Computed values

Cs$_2$TlCl$_5$ in I4mm, tetragonal, neutral Va$_{\mathrm{Cl}}$ (1-fold site), 32-atom supercell by DFT-r2SCAN -> mean outward NN displacement Δr around the defect -0.566 Å, largest displacement of a host atom 0.566 Å
SnGe$_7$Se$_7$Te in Pmm2, orthorhombic, neutral Va$_{\mathrm{Se}}$ (site 3 of 5), 32-atom supercell by DFT-r2SCAN -> mean outward NN displacement Δr around the defect -0.079 Å, largest displacement of a host atom 0.246 Å
Ti$_3$Au$_4$Al in I4/mmm, tetragonal, (100) surface, 4.4-Å-thick slab by DFT-HSE06 -> magnetic moment 0.51 μB/atom
PbHfO3 in P21/m, (010) surface, 5.1 Å film by LAK -> electron affinity (EA) 2.21 eV
Zn2Si2PAs3 in C2, Te substituting for P, 1 in 4 by DFT-HSE06 -> calculated electronic gap between occupied and empty levels 0.000 eV
Hg2Zn3S3Se2 in R3m, neutral Zn vacancy (site 1 of 3), 40-atom cell, from the pure elements by DFT-r2SCAN (remark: doubtful) -> ΔE$_f$ 2.72 eV
CoOsF6 in R-3, Zn substituting for Co, 1 in 4 by DFT-PBEsol (remark: doubtful: two programs disagree under PBEsol) -> net μ$_{spin}$ per cell 17 μ_B
Ti$_4$Cu$_5$Ag$_7$ in P-43m, cubic by DFT-PBEsol -> formation energy 0.08 eV per atom
Hg$_2$Zn$_2$STe$_3$ in Cm, monoclinic by DFT-HSE06 -> calculated widest band gap in the vicinity of the Fermi level 0.658 eV, calculated electronic gap between occupied and empty levels 0.658 eV
ordered In$_{0.625}$Ga$_{0.375}$Sb in P1, triclinic, Si$_{\mathrm{Ga}}$ (site 3 of 3), site fraction 1/6 by DFT-HSE06 -> calculated electronic gap between occupied and empty levels 0.000 eV
ordered Zr$_{0.5}$Ti$_{0.5}$Fe in P4/mmm, tetragonal, Mg$_{\mathrm{Ti}}$, site fraction 1/8 by r²SCAN+SOC (remark: doubtful: it includes the strain energy of another functional's geometry) -> ΔE$_{sub}$ 1.43 eV
SnSb$_2$Te$_4$ in C2/m, monoclinic by r²SCAN+rVV10 -> calculated energy band gap 0.38 eV
GeBi$_4$Te$_7$ in P-3m1, trigonal, Ca$_{\mathrm{Bi}}$ (site 2 of 2), site fraction 1/12 by DFT (LDA) -> calculated widest band gap in the vicinity of the Fermi level 0.579 eV, calculated electronic gap between occupied and empty levels 0.000 eV [observed: undoped GeBi4Te7 (P-3m1): band gap = 0.21 eV (electrical resistivity)]
Ag3NO3Se in R3c, Bi substituting for Se, 1 in 4 by DFT-PBEsol (remark: doubtful: the moment doesn't fit the electron count, so bands are partly filled on this k-mesh) -> net μ$_{spin}$ per cell 0.525 μ_B, largest local spin magnetic moment μ$_{spin}$ 0.060 μ_B
Ag$_2$Cu$_7$Al$_3$ in Imm2, orthorhombic, (010) surface, 16.6-Å-thick slab by DFT-HSE06 (remark: doubtful: it includes the strain energy of another functional's geometry) -> surface energy σ 1.58 J/m^2
HfNb$_2$Mo$_3$ in P4/mmm, tetragonal, Ta$_{\mathrm{Nb}}$, site fraction 1/8 by BEEF-vdW (remark: doubtful: it includes the strain energy of another functional's geometry) -> ΔE$_{sub}$ -0.09 eV
Zr$_3$C$_2$ in R-3m, rhombohedral, (11-20) surface, 8.3-Å-thick slab by DFT-HSE06 -> calculated energy band gap 0.00 eV
VW$_2$B$_2$ in P4/mbm, tetragonal, neutral Va$_{\mathrm{W}}$, 30 atoms per supercell, pure elements as reference by DFT-r2SCAN -> ΔE$_f$ 3.09 eV
Zr$_3$GeO in Cmcm, orthorhombic, (100) surface, 5.3-Å-thick slab by DFT (LDA) -> calculated energy band gap 0.00 eV
LiBeAs in P6$_3$mc, hexagonal, (11-20) surface, 7.7-Å-thick slab by HISS -> calculated energy band gap 1.76 eV
B2 TiCo in Pm-3m, cubic, Bi$_{\mathrm{Co}}$, site fraction 1/16 by DFT-r2SCAN -> DOS within ~0.4 eV of E$_F$ 0.727 states/eV per atom, spin polarization near E$_F$ 60.95 %, largest local spin magnetic moment μ$_{spin}$ 1.527 μ_B
Ca$_5$Ge$_3$O$_{11}$ in P-1, triclinic, Si$_{\mathrm{Ge}}$ (site 3 of 3), site fraction 1/6 by DFT-HSE06 -> calculated widest band gap in the vicinity of the Fermi level 5.311 eV, calculated electronic gap between occupied and empty levels 5.311 eV
Ba6Pt2Au in P-31m, neutral Pt vacancy, 27-atom cell, from the pure elements by SG4 (remark: doubtful: it includes the strain energy of another functional's geometry) -> ΔE$_f$ 1.45 eV
Mg$_3$Au$_2$In in P4/mmm, tetragonal, (101) surface, 9.5-Å-thick slab by DFT-HSE06 -> E$_{vac}$ − E$_F$ 3.84 eV
Y$_3$Ni$_2$Zn in P4/mmm, tetragonal, (101) surface, 9.7-Å-thick slab by DFT-r2SCAN -> surface energy σ 1.52 J/m^2
Ti$_5$In$_4$ in I4/mmm, tetragonal by DFT-r2SCAN -> lattice parameter along the a axis 10.20 Å, lattice parameter c 3.283 Å, density ρ 6.794 g/cc, nearest-neighbor distance averaged over all atoms 2.865 Å, separation of the closest pair of atoms 2.811 Å
ordered Mg$_{0.25}$Hg$_{0.75}$S in P-43m, cubic, In$_{\mathrm{Mg}}$, site fraction 1/4 by PET-OMAD-S (machine-learned potential) -> ΔE$_{sub}$ 1.51 eV
Sc$_3$Ir$_2$Zn in P4/mmm, tetragonal, (110) surface, 9.0-Å-thick slab by DFT-r2SCAN (remark: doubtful) -> DOS within ~0.2 eV of E$_F$ 0.680 states/eV per atom
Ca$_4$CuGa in I422, tetragonal, neutral O$_{\mathrm{i}}$, 24 atoms per supercell, pure elements as reference by DFT-PBEsol -> ΔE$_f$ -5.19 eV
Mg$_2$HgZnSe$_4$ in I-42m, tetragonal, (100) surface, 8.9-Å-thick slab by HSEsol -> electron affinity (EA) 4.23 eV
PtPdZn$_4$ in C2/m, monoclinic by DFT-PBEsol -> bulk elastic modulus 154 GPa
TaRu$_3$Si$_2$ in P4/mmm, tetragonal, (101) surface, 11.1-Å-thick slab by DFT-HSE06 (remark: doubtful: it includes the strain energy of another functional's geometry) -> surface energy σ 2.66 J/m^2